Simulation summary

Compound & Space group & Method & Highest optical phonon frequency for q → 0 including the nonanalytic term [cm-1] \\
\hline
TiVO$_{4}$ & Cmmm & r²SCAN+U, with HSE06's ε∞ & 860 \\